Simulation summary

At the r2SCAN meta-GGA level, the point defect W_Ta (site 3 of 3) in Ta₃Nb₅C₆Si₂ (P3m1, trigonal) (doped with 11.1% tungsten) (remark: doubtful) shows a DOS within ~0.4 eV of E_F of 0.383 states/eV per atom.

At the optB88-vdW level, the point defect Pt_Ta (site 3 of 3) in 4H(a)-TaSe₂ (doped with 6.25% platinum) (remark: doubtful: the cells may differ in a second way, such as a distortion that only some of them made, so their differences needn't come from the stated change) shows a DOS within ~0.4 eV of E_F of 0.568 states/eV per atom.

At the rev-vdW-DF2 level, ordered WS₀.₇₅Te₁.₂₅ (Cm, monoclinic) shows an enthalpy of formation of -0.36 eV per atom.

At the r2SCAN meta-GGA level, HfZr₃Ir₄Sn₄ (Pm, monoclinic) shows an average volume per atom of 19.6 Å³/atom.

At the DFT-LDA level, a neutral Ni-on-Se antisite in a sheet of Ni5SiSe2 (32-atom cell) (remark: doubtful) shows a total spin magnetic moment of the cell of 0.000 μB.

According to HSE06 hybrid DFT, a Pd₂AgCuIn(112̄0) slab (R3m, rhombohedral) (film thickness 7.2 Å) has a calculated band gap of 0.00 eV.

At the r2SCAN meta-GGA level, a SrPtZn(010) slab (Pnma, orthorhombic) (film thickness 6.7 Å) shows a work function Φ of 3.19 eV.

At the DFT (PBEsol) level, a Ba₂Ga₃Si(112̄0) slab (P6̄m2, hexagonal) (film thickness 8.6 Å) shows a work function Φ of 3.21 eV.

At the SOGGA level, the point defect V_Ti⁰ in Ti₂CdC (P6₃/mmc, hexagonal) (32-atom supercell, referenced to the pure elements) (remark: doubtful: it includes the strain energy of another functional's geometry) shows an E_f of 4.81 eV.

According to HISS, a Zr₄FeGa(110) slab (P4/mcc, tetragonal) (film thickness 9.1 Å) has a DOS within ~0.2 eV of E_F of 0.606 states/eV per atom.

At the r2SCAN meta-GGA level, the point defect Y_Ca in CaCu₂Zn₃ (P6/mmm, hexagonal) (substitution level 1/6) shows a unit-cell edge length a of 5.178 Å, a c of 4.129 Å, a mean distance between the dopant and its 18 nearest neighbours of 3.189 Å and a change in cell volume per atom of -0.417 %.

At the revTPSS level, the point defect Hf_Sc in LaScB₂O₆ (R3̄, rhombohedral) (substitution level 1/4) shows a total spin magnetic moment of the cell of 1.001 μB and a max. atomic spin moment m_s of 0.203 μB.

At the DFT (PBEsol) level, Al₅P₂As₂Sb (Cm, monoclinic) shows an enthalpy of formation of -0.40 eV per atom.

At the TASK level, In₃Ga₃AlAs₇ (Cm, monoclinic) shows a calculated largest eigenvalue gap in the neighborhood of the Fermi level of 1.205 eV and a calculated highest occupied to lowest unoccupied eigenvalue gap of 1.205 eV.

According to DFT (PBEsol), the point defect Al_Pb (site 2 of 3) in Pb₃TiO₅ (P2₁, monoclinic) (substitution level 1/12) has a total spin magnetic moment of the cell of 1 μB.

At the v2-sregTM level, the point defect Sn_Ga in B2 CoGa (substitution level 1/16) shows a DOS within ~0.4 eV of E_F of 0.485 states/eV per atom, a spin polarization around the Fermi energy of 35.13 %, a total spin magnetic moment of the cell of 5.373 μB and a max. atomic spin moment m_s of 0.475 μB.